Relaxed structures from a DFT study of interstitial H near the interface of Al2O3 on Ge(001)

They can include metastable forms and reference structures, such as a clean host or a free molecule. Learned potentials proposed many of the starting structures, and made any amorphous part.

A periodic cell (Al52Ge96H5O90, charge -1), relaxed in r2SCAN:
243
Lattice="11.3521 0 0 0 11.3521 0 0.9681 0.4424 29.8057" pbc="T T T"
O 8.527 8.767 0.079
Ge 5.02 10.599 0.426
Ge 2.058 1.965 0.522
Ge 4.396 4.238 0.489
Ge 7.496 1.434 0.691
Ge 10.583 4.899 0.724
Ge 1.068 6.554 0.804
Ge 7.463 7.473 0.845
Ge 9.884 9.728 0.878
Ge 3.356 0.344 1.9
Ge 5.985 2.954 1.912
Ge 0.286 3.053 1.905
Ge 3.073 5.761 1.947
Ge 5.825 8.827 1.979
Ge 8.849 5.88 2.106
Ge 0.244 8.49 2.068
Ge 8.774 0.079 2.197
Ge 1.749 10.148 3.217
Ge 4.456 7.283 3.327
Ge 10.275 1.582 3.383
Ge 7.333 4.438 3.368
Ge 4.639 1.629 3.5
Ge 1.749 4.332 3.453
Ge 7.327 10.029 3.545
Ge 10.188 7.261 3.623
Ge 0.355 0.166 4.767
Ge 8.795 3.004 4.78
Ge 5.925 5.887 4.773
Ge 3.075 8.714 4.761
Ge 5.979 0.165 4.912
Ge 3.156 2.983 4.895
Ge 0.312 5.776 4.869
Ge 8.767 8.679 4.97
Ge 10.208 4.393 6.249
Ge 4.543 4.471 6.25
Ge 1.689 7.28 6.241
Ge 4.506 10.092 6.237
Ge 10.242 10.147 6.248
Ge 1.721 1.557 6.264
Ge 7.407 1.605 6.278
Ge 7.334 7.238 6.291
Ge 3.121 0.15 7.675
Ge 8.832 0.195 7.694
Ge 0.282 2.991 7.658
Ge 5.956 3.037 7.662
Ge 8.79 5.818 7.658
Ge 3.124 5.879 7.673
Ge 0.26 8.685 7.666
Ge 5.928 8.696 7.664
Ge 4.53 1.593 9.081
Ge 10.232 1.618 9.112
Ge 1.701 4.426 9.083
Ge 7.376 4.437 9.084
Ge 10.19 7.246 9.092
Ge 4.53 7.302 9.093
Ge 1.686 10.107 9.067
Ge 7.367 10.11 9.083
Ge 5.968 0.208 10.506
Ge 11.663 0.191 10.486
Ge 3.096 2.986 10.523
Ge 8.78 3.028 10.495
Ge 11.638 5.841 10.516
Ge 5.969 5.887 10.471
Ge 3.099 8.719 10.48
Ge 8.757 8.659 10.508
Ge 4.56 4.459 11.845
Ge 10.202 10.134 11.824
Ge 7.382 1.636 11.936
Ge 10.2 4.41 11.926
Ge 1.705 7.319 11.908
Ge 4.488 10.154 11.891
Ge 1.679 1.568 12.005
Ge 7.324 7.262 11.989
Ge 3.133 5.845 13.246
Ge 5.975 3.116 13.318
Ge 5.825 8.727 13.336
Ge 11.646 8.808 13.267
Ge 8.833 11.525 13.265
Ge 11.473 2.884 13.401
Ge 8.803 5.819 13.367
Ge 3.152 11.523 13.44
Ge 1.657 4.408 14.546
Ge 10.184 7.438 14.636
Ge 7.267 10.228 14.61
Ge 4.614 1.689 14.755
Ge 4.51 7.186 14.801
Ge 7.532 4.285 14.883
Ge 1.596 10.173 14.875
Ge 10.269 1.274 14.951
Ge 11.668 5.967 15.827
Ge 6.447 0.704 15.983
Ge 3.196 3.244 15.999
Ge 6.403 6.134 16.003
Ge 8.585 8.759 15.977
Ge 2.71 8.312 16.126
Ge 8.38 2.285 16.195
O 7.617 7.351 16.579
O 4.011 4.607 16.735
Ge 0.682 0.287 16.774
O 1.377 7.099 16.928
H 10.934 5.22 16.958
O 2.299 2.414 17.296
H 6.025 0.309 17.389
O 9.123 9.633 17.391
O 6.252 3.242 17.557
O 3.261 9.089 17.607
O 6.002 6.008 17.771
H 1.767 9.766 17.925
O 8.742 2.337 17.984
O 6.247 9.161 18.007
Al 5.15 4.46 18.066
O 0.818 10.006 18.09
Al 1.005 6.559 18.649
Al 6.591 7.501 18.564
Al 1.686 3.168 18.709
Al 4.639 9.143 18.664
O 1.852 4.999 18.752
Al 6.987 2.404 18.92
Al 8.581 9.383 19.032
O 11.333 3.039 19.072
O 5.783 1.191 19.221
O 10.692 6.082 19.316
O 8.152 7.654 19.368
Al 9.804 2.15 19.557
O 5.043 7.708 19.617
O 4.484 4.607 19.683
Al 11.872 9.365 19.729
O 1.396 7.838 19.772
O 10.16 9.033 19.893
O 4.404 10.362 19.924
O 6.928 3.732 20.142
O 7.716 10.509 20.062
O 8.155 1.68 20.196
Al 11.049 4.513 20.171
Al 6.035 11.185 20.171
O 2.504 2.983 20.27
Al 2.822 4.847 20.331
Al 9.731 7.308 20.353
O 10.301 0.607 20.564
O 9.67 3.641 20.748
O 1.391 10.554 20.815
Al 5.63 4.361 21.114
O 1.058 4.997 21.183
O 3.119 6.385 21.202
Al 3.15 10.438 21.166
Al 4.585 7.452 21.314
Al 8.527 11.618 21.334
Al 8.113 3.117 21.422
O 5.685 6.048 21.64
Al 11.626 0.382 21.68
Al 1.413 6.699 21.732
O 11.072 7.317 21.707
O 8.728 6.868 21.824
Al 2.734 2.359 21.911
O 3.519 8.925 22.034
O 6.23 11.404 21.965
O 3.455 0.625 22.059
O 4.517 3.32 22.061
O 6.226 8.398 22.174
O 0.973 1.847 22.325
Al 7.058 6.842 22.345
O 8.592 1.672 22.501
O 7.272 4.226 22.512
O 8.493 10.292 22.681
Al 4.929 0.551 23.079
Al 10.002 7.051 23.07
Al 6.752 9.801 23.111
O 11.251 10.852 23.179
O 2.568 3.206 23.529
O 1.604 6.761 23.455
Al 4.294 3.452 23.825
Al 3.837 9.014 23.791
O 5.103 10.327 23.889
O 7.375 6.416 24.035
Al 9.732 10.218 23.994
Al 0.876 2.658 24.055
Al 8.816 1.826 24.196
Al 7.116 4.542 24.211
O 10.357 5.749 24.242
O 9.973 8.417 24.188
O 4.858 1.814 24.297
O 10.278 2.844 24.401
O 4.412 7.546 24.417
O 5.292 4.742 24.584
Al 12.132 5.918 24.644
O 2.578 9.99 24.647
Al 1.034 10.878 24.577
O 7.367 2.71 24.693
O 7.146 9.108 24.861
O 9.018 11.58 24.981
O 1.303 1.201 25.062
O 0.858 4.229 25.155
Al 9.94 4.356 25.387
Al 7.655 7.466 25.414
Al 4.922 6.316 25.475
O 11.207 10.027 25.595
O 8.168 4.677 25.753
Al 10.731 8.216 25.947
Al 5.19 1.467 26.053
O 12.049 6.951 26.096
O 6.583 11.719 26.196
Al 6.432 9.967 26.296
O 3.732 0.566 26.437
Al 7.315 3.208 26.43
O 9.061 7.62 26.444
Al 3.256 10.13 26.369
O 6.348 6.886 26.508
O 2.772 3.081 26.63
O 3.788 5.862 26.75
Al 8.409 11.679 26.738
Al 2.134 1.423 26.752
O 5.638 2.967 26.866
Al 0.923 3.821 26.94
O 10.463 4.005 27.041
O 2.771 8.485 26.957
O 4.887 9.589 26.978
O 8.482 2.117 27.076
O 1.71 10.949 27.229
Al 2.154 6.806 27.257
O 7.939 9.955 27.335
Al 11.284 10.537 27.443
O 11.967 2.151 27.504
Al 3.481 4.315 27.608
O 10.019 11.721 27.554
O 10.745 8.867 27.675
Al 10.167 2.247 27.797
O 1.782 5.062 27.857
Al 9.005 8.661 27.969
Al 6.404 6.822 28.309
Al 3.883 8.595 28.439
O 6.262 5.181 28.891
O 8.006 7.464 28.921
H 5.538 10.562 28.877
O 2.642 1.348 28.989
O 2.539 7.315 28.963
Al 2.147 11.033 29.001
O 5.245 7.777 29.097
H 10.972 5.081 29.153
O 11.781 10.796 29.306
O 3.959 3.77 29.368
O 9.697 2.566 29.486
O 3.3 9.903 29.459
O 7.331 0.76 29.675

A periodic cell (Al52Ge96H5O90, charge +1), relaxed in HSE06:
243
Lattice="11.3521 0 0 0 11.3521 0 0.9681 0.4424 29.8057" pbc="T T T"
O 8.535 8.759 0.085
Ge 2.067 1.964 0.518
Ge 4.395 4.237 0.48
Ge 5.02 10.567 0.45
Ge 7.483 1.424 0.694
Ge 10.601 4.879 0.739
Ge 1.076 6.549 0.811
Ge 7.474 7.463 0.822
Ge 9.886 9.722 0.865
Ge 3.352 0.321 1.898
Ge 5.978 2.941 1.914
Ge 0.311 3.039 1.923
Ge 3.083 5.747 1.952
Ge 5.847 8.801 1.994
Ge 8.852 5.862 2.097
Ge 0.246 8.482 2.068
Ge 8.783 0.069 2.195
Ge 1.763 10.124 3.219
Ge 4.477 7.254 3.333
Ge 10.298 1.557 3.387
Ge 7.345 4.413 3.365
Ge 4.643 1.6 3.5
Ge 1.769 4.313 3.463
Ge 7.349 10.004 3.549
Ge 10.195 7.237 3.618
Ge 0.373 0.135 4.777
Ge 8.811 2.977 4.775
Ge 5.941 5.854 4.779
Ge 3.092 8.684 4.76
Ge 5.992 0.134 4.909
Ge 3.169 2.949 4.903
Ge 0.323 5.75 4.865
Ge 8.78 8.647 4.977
Ge 10.227 4.357 6.249
Ge 1.709 7.242 6.235
Ge 4.531 10.049 6.238
Ge 1.745 1.519 6.285
Ge 7.431 1.566 6.271
Ge 4.566 4.428 6.254
Ge 7.352 7.196 6.304
Ge 10.264 10.106 6.25
Ge 8.85 0.15 7.69
Ge 0.292 2.949 7.669
Ge 5.984 2.991 7.66
Ge 3.137 5.831 7.665
Ge 8.813 5.771 7.667
Ge 0.283 8.641 7.662
Ge 5.942 8.649 7.678
Ge 3.154 11.45 7.687
Ge 4.579 1.54 9.087
Ge 10.251 1.557 9.121
Ge 1.717 4.387 9.086
Ge 7.409 4.372 9.092
Ge 4.543 7.234 9.098
Ge 10.217 7.204 9.092
Ge 1.715 10.043 9.068
Ge 7.396 10.061 9.086
Ge 3.119 2.926 10.5
Ge 8.799 2.951 10.519
Ge 5.999 5.82 10.464
Ge 11.652 5.801 10.528
Ge 3.1 8.633 10.491
Ge 8.786 8.611 10.512
Ge 0.343 11.479 10.482
Ge 6.017 11.505 10.529
Ge 4.587 4.375 11.822
Ge 10.255 10.068 11.836
Ge 10.22 4.352 11.925
Ge 4.516 10.072 11.856
Ge 1.719 1.503 11.984
Ge 7.441 1.551 12.009
Ge 7.358 7.196 11.969
Ge 1.703 7.255 11.961
Ge 3.184 5.761 13.233
Ge 5.958 3.033 13.333
Ge 5.871 8.668 13.291
Ge 11.62 8.737 13.342
Ge 8.938 11.428 13.343
Ge 11.563 2.871 13.373
Ge 8.81 5.746 13.361
Ge 3.176 11.426 13.396
Ge 1.749 4.326 14.586
Ge 7.345 10.09 14.612
Ge 4.501 7.176 14.728
Ge 10.18 7.299 14.694
Ge 4.662 1.504 14.759
Ge 7.476 4.258 14.854
Ge 1.693 10.09 14.886
Ge 10.296 1.424 14.986
Ge 11.759 5.888 15.849
Ge 6.558 0.593 15.963
Ge 2.988 2.767 16.021
Ge 6.288 6.05 15.989
Ge 8.546 8.57 16.042
Ge 8.361 2.337 16.177
Ge 2.801 8.306 16.15
Ge 0.646 0.334 16.55
O 7.458 7.236 16.695
O 1.517 7.037 16.833
H 11.065 5.183 17.029
O 1.733 1.849 17.059
H 6.18 11.451 17.345
O 3.563 9.136 17.45
O 9.08 9.501 17.387
O 6.09 3.188 17.595
O 3.389 3.61 17.55
O 5.678 5.91 17.69
O 8.727 2.486 17.94
O 11.686 10.961 18.076
Al 4.954 4.325 18.209
O 6.438 9.158 18.21
Al 1.797 3.171 18.568
Al 1.007 6.735 18.616
Al 6.575 7.366 18.559
Al 4.744 9.157 18.68
O 1.741 5.099 18.832
H 4.978 1.377 18.893
Al 7.092 2.557 18.897
O 11.408 3.064 18.984
Al 8.386 9.33 19.005
O 1.284 8.307 19.194
O 5.816 1.271 19.341
O 10.761 6.179 19.342
O 8.13 7.554 19.384
Al 11.707 9.752 19.391
Al 9.88 2.205 19.551
O 5.025 7.684 19.59
O 4.459 4.695 19.819
O 10.077 9.121 19.836
O 4.442 10.431 19.886
O 8.169 1.751 20.128
O 6.92 3.833 20.112
Al 11.162 4.556 20.076
O 7.715 10.593 20.065
O 2.536 2.972 20.186
Al 2.758 4.879 20.349
Al 6.059 11.145 20.289
Al 9.789 7.398 20.351
O 10.302 0.683 20.579
O 9.718 3.709 20.644
O 1.373 10.679 20.687
O 2.971 6.521 21.1
Al 3.098 10.476 21.101
Al 5.669 4.438 21.212
Al 8.582 0.331 21.321
O 1.079 4.898 21.28
Al 4.516 7.497 21.291
Al 8.161 3.207 21.378
Al 11.653 0.424 21.665
O 5.646 6.15 21.693
O 11.165 7.307 21.728
O 8.765 6.979 21.829
Al 2.713 2.402 21.887
Al 1.396 6.539 21.942
O 3.451 0.658 22.005
O 3.528 8.993 21.998
O 6.225 11.495 22
O 4.52 3.352 22.071
O 6.262 8.523 22.123
O 0.976 1.893 22.31
Al 7.067 6.97 22.322
O 8.603 1.768 22.444
O 7.24 4.286 22.452
O 8.509 10.379 22.675
Al 4.886 0.593 23.087
Al 10.024 7.093 23.075
Al 6.774 9.872 23.139
O 11.286 10.889 23.158
O 2.555 3.248 23.509
O 1.717 6.647 23.596
Al 4.274 3.48 23.834
Al 3.852 9.069 23.773
O 5.103 10.375 23.88
O 7.38 6.469 23.996
Al 9.764 10.271 23.984
Al 0.871 2.69 24.051
Al 8.806 1.875 24.157
Al 7.101 4.602 24.174
O 9.999 8.466 24.17
O 4.816 1.843 24.305
O 10.366 5.787 24.251
O 10.267 2.885 24.368
O 4.428 7.594 24.375
O 7.352 2.765 24.623
O 5.279 4.787 24.555
O 2.582 10.019 24.64
Al 1.043 10.916 24.577
Al 12.107 5.917 24.745
O 7.138 9.148 24.851
O 9.014 11.634 24.943
O 1.303 1.238 25.053
O 0.832 4.225 25.186
Al 9.926 4.368 25.384
Al 7.628 7.497 25.4
Al 4.89 6.357 25.454
O 11.188 10.079 25.574
O 8.154 4.709 25.711
Al 10.706 8.263 25.942
Al 5.166 1.489 26.056
O 12.015 6.995 26.142
O 6.57 0.4 26.165
Al 6.418 10.004 26.289
O 3.713 0.59 26.448
Al 7.298 3.233 26.371
O 9.036 7.664 26.419
Al 3.247 10.154 26.37
O 6.324 6.91 26.488
O 2.752 3.104 26.653
O 3.761 5.888 26.731
Al 8.396 11.715 26.696
Al 2.115 1.448 26.756
O 5.635 2.992 26.832
O 8.47 2.152 27.015
Al 0.9 3.831 26.964
O 10.438 4.026 27.043
O 2.765 8.511 26.964
O 4.878 9.62 26.966
O 1.687 10.973 27.215
Al 2.141 6.841 27.273
O 7.921 9.997 27.317
Al 11.258 10.583 27.43
O 11.94 2.165 27.505
O 9.988 11.755 27.537
Al 3.452 4.352 27.611
O 10.707 8.921 27.652
Al 10.135 2.27 27.784
O 1.764 5.091 27.86
Al 8.975 8.697 27.945
Al 6.384 6.844 28.294
Al 3.87 8.622 28.442
O 6.249 5.211 28.897
O 7.99 7.494 28.905
H 5.548 10.508 28.907
O 2.609 1.364 28.996
O 2.532 7.335 28.975
Al 2.126 11.049 28.986
O 5.231 7.799 29.086
H 10.986 5.039 29.174
O 11.762 10.806 29.296
O 3.953 3.778 29.372
O 9.645 2.57 29.468
O 3.282 9.93 29.455
O 7.309 0.746 29.718

A periodic cell (Al52Ge96H5O90, charge +1), relaxed in HSE06:
243
Lattice="11.3521 0 0 0 11.3521 0 0.9681 0.4424 29.8057" pbc="T T T"
O 8.53 8.761 0.086
Ge 5.013 10.567 0.441
Ge 2.067 1.961 0.513
Ge 4.395 4.236 0.476
Ge 7.479 1.422 0.696
Ge 10.595 4.882 0.732
Ge 1.073 6.549 0.811
Ge 7.469 7.462 0.82
Ge 9.883 9.72 0.865
Ge 3.348 0.321 1.896
Ge 5.974 2.943 1.914
Ge 0.304 3.038 1.911
Ge 3.079 5.745 1.949
Ge 5.838 8.8 1.986
Ge 8.846 5.863 2.095
Ge 0.24 8.481 2.071
Ge 8.778 0.067 2.194
Ge 1.755 10.128 3.216
Ge 4.468 7.257 3.329
Ge 10.29 1.561 3.382
Ge 7.337 4.418 3.365
Ge 4.635 1.603 3.498
Ge 1.76 4.312 3.456
Ge 7.339 10.005 3.543
Ge 10.185 7.237 3.618
Ge 0.363 0.139 4.774
Ge 8.802 2.98 4.771
Ge 5.93 5.86 4.778
Ge 3.081 8.686 4.755
Ge 5.984 0.137 4.904
Ge 3.159 2.952 4.9
Ge 0.315 5.75 4.86
Ge 8.768 8.65 4.974
Ge 10.216 4.361 6.245
Ge 1.696 7.246 6.229
Ge 4.519 10.054 6.23
Ge 10.252 10.112 6.246
Ge 1.733 1.524 6.283
Ge 7.419 1.571 6.266
Ge 4.553 4.433 6.251
Ge 7.337 7.206 6.304
Ge 8.837 0.158 7.686
Ge 0.279 2.955 7.668
Ge 5.971 2.994 7.655
Ge 3.123 5.837 7.661
Ge 8.8 5.779 7.659
Ge 0.27 8.645 7.656
Ge 5.924 8.66 7.679
Ge 3.145 11.454 7.68
Ge 4.566 1.544 9.083
Ge 10.235 1.565 9.119
Ge 1.702 4.395 9.084
Ge 7.394 4.382 9.083
Ge 4.521 7.244 9.096
Ge 10.201 7.21 9.087
Ge 1.704 10.049 9.059
Ge 7.378 10.077 9.084
Ge 6.006 0.171 10.538
Ge 3.104 2.93 10.492
Ge 8.786 2.969 10.514
Ge 5.978 5.826 10.454
Ge 11.632 5.808 10.527
Ge 3.076 8.64 10.493
Ge 8.764 8.618 10.501
Ge 11.683 11.484 10.471
Ge 4.569 4.381 11.813
Ge 4.503 10.077 11.849
Ge 10.235 10.075 11.816
Ge 10.204 4.361 11.933
Ge 1.701 1.51 11.975
Ge 7.426 1.593 12.017
Ge 7.337 7.201 11.957
Ge 1.669 7.265 11.966
Ge 3.152 5.754 13.214
Ge 5.85 8.663 13.283
Ge 11.567 8.743 13.346
Ge 8.945 11.464 13.313
Ge 11.549 2.872 13.378
Ge 5.944 3.082 13.357
Ge 8.781 5.759 13.359
Ge 3.16 11.436 13.38
Ge 7.332 10.136 14.541
Ge 1.725 4.334 14.594
Ge 4.637 1.525 14.741
Ge 4.468 7.156 14.708
Ge 10.123 7.304 14.722
Ge 7.459 4.324 14.904
Ge 1.657 10.105 14.853
Ge 10.278 1.436 14.999
Ge 6.535 0.608 15.917
Ge 11.707 5.876 15.86
Ge 2.983 2.782 16.029
Ge 8.493 8.656 16.034
Ge 6.249 6.13 16.065
Ge 2.739 8.281 16.074
Ge 8.333 2.354 16.183
Ge 0.657 0.334 16.555
O 1.468 7.033 16.832
O 7.228 7.512 16.761
H 11.027 5.147 17.032
O 1.738 1.847 17.067
O 3.557 9.111 17.334
H 6.168 11.358 17.252
O 9.036 9.604 17.367
O 6.084 3.157 17.614
O 3.395 3.615 17.558
O 5.696 5.928 17.755
O 8.72 2.455 17.937
O 11.769 10.902 18.069
Al 4.977 4.321 18.233
Al 1.814 3.159 18.584
Al 1.068 6.732 18.635
Al 6.536 7.563 18.635
O 6.237 9.425 18.559
Al 4.484 9.139 18.746
H 5.076 1.171 18.809
Al 7.079 2.474 18.905
O 1.758 5.088 18.854
O 11.417 3.061 18.99
Al 8.665 9.374 19.054
O 5.936 1.051 19.211
O 1.466 8.288 19.219
O 10.807 6.189 19.346
O 8.16 7.661 19.362
Al 11.87 9.728 19.404
Al 9.887 2.204 19.568
O 4.926 7.661 19.59
O 4.45 4.678 19.831
O 10.26 9.052 19.814
O 4.282 10.447 19.882
Al 6.15 10.799 20.03
O 8.195 1.757 20.139
O 6.878 3.761 20.119
Al 11.179 4.548 20.081
O 7.922 10.576 20.057
O 2.533 2.957 20.209
Al 2.763 4.855 20.378
Al 9.852 7.368 20.378
O 10.314 0.707 20.602
O 9.714 3.73 20.639
O 1.377 10.675 20.733
Al 5.659 4.417 21.21
O 2.981 6.484 21.151
Al 3.091 10.487 21.169
Al 8.545 0.347 21.337
O 1.08 4.877 21.301
Al 4.509 7.478 21.329
Al 8.157 3.204 21.371
Al 11.645 0.428 21.687
O 5.652 6.129 21.679
O 8.785 6.958 21.81
O 11.183 7.28 21.758
O 6.236 11.341 21.819
Al 2.722 2.384 21.912
O 3.453 0.664 22.041
Al 1.411 6.506 21.983
O 3.531 8.979 22.028
O 4.525 3.333 22.073
O 6.282 8.477 22.076
O 0.982 1.89 22.337
Al 7.084 6.921 22.31
O 7.26 4.307 22.444
O 8.566 1.772 22.461
O 8.52 10.376 22.688
Al 4.976 0.576 22.976
Al 10.021 7.073 23.093
Al 6.788 9.844 23.079
O 11.294 10.88 23.175
O 2.579 3.229 23.538
O 1.735 6.623 23.632
Al 4.305 3.447 23.837
Al 3.886 9.08 23.787
O 5.15 10.38 23.837
O 7.416 6.458 23.988
Al 9.77 10.262 23.992
Al 0.886 2.68 24.07
O 4.885 1.803 24.246
Al 8.816 1.869 24.167
Al 7.121 4.594 24.175
O 10.008 8.455 24.175
O 10.371 5.773 24.267
O 10.274 2.876 24.377
O 4.462 7.59 24.362
O 5.297 4.777 24.548
O 7.368 2.768 24.626
O 2.604 10.016 24.646
Al 1.057 10.906 24.587
Al 12.109 5.901 24.771
O 7.149 9.128 24.827
O 9.034 11.63 24.952
O 1.305 1.227 25.072
O 0.834 4.21 25.202
Al 9.931 4.353 25.398
Al 4.899 6.346 25.446
Al 7.64 7.49 25.394
O 11.205 10.064 25.585
O 8.161 4.704 25.724
Al 5.186 1.463 26.01
Al 10.714 8.256 25.951
O 6.59 0.387 26.151
O 12.017 6.986 26.16
Al 6.434 9.991 26.261
O 3.724 0.589 26.431
Al 7.3 3.226 26.374
O 9.044 7.655 26.421
Al 3.259 10.152 26.373
O 6.333 6.898 26.479
O 2.75 3.098 26.661
O 3.767 5.88 26.725
Al 8.405 11.706 26.698
Al 2.127 1.439 26.766
O 5.63 2.973 26.801
O 4.893 9.615 26.946
O 8.473 2.144 27.022
Al 0.908 3.818 26.98
O 2.779 8.504 26.964
O 10.445 4.015 27.058
O 1.702 10.963 27.223
Al 2.149 6.834 27.276
O 7.928 9.985 27.306
Al 11.267 10.576 27.435
O 11.946 2.153 27.523
O 9.994 11.746 27.547
Al 3.461 4.345 27.607
O 10.711 8.915 27.662
Al 10.139 2.26 27.793
O 1.774 5.086 27.866
Al 8.979 8.689 27.945
Al 6.392 6.834 28.284
Al 3.879 8.613 28.44
O 6.247 5.201 28.887
O 7.994 7.486 28.903
H 5.549 10.516 28.893
O 2.625 1.352 28.992
O 2.537 7.333 28.977
Al 2.136 11.038 28.991
O 5.242 7.79 29.078
H 10.977 5.05 29.166
O 11.772 10.799 29.302
O 3.958 3.772 29.37
O 9.646 2.567 29.475
O 3.297 9.922 29.455
O 7.304 0.748 29.718
